Formula  Space group  Method  Remark  ΔEf [eV per atom]
tetragonal C₃HfTaV  I4mm  r²SCAN+rVV10  -  -0.75
tetragonal CdSn₆Te₈Zn  I4/mmm  PBEsol  -  -0.25
tetragonal GaLiO₂  I-42d  HSE06  -  -2.10
CaMg2PBi  P3m1  AM05  doubtful: it includes the strain energy of another functional's geometry  -0.67